Simulation summary

formula & case & functional & remark & electronic energy of the singlet relative to the quintet [eV] \\
\hline
gaseous Ru(NMe2)⁺ & quintet, cation of: (dimethylamido)ruthenium & ωB97M-V//ωB97X-D3(BJ) & the singlet is spin-contaminated, so the true gap may differ much; a ground state's spin is unsure & 0.03 \\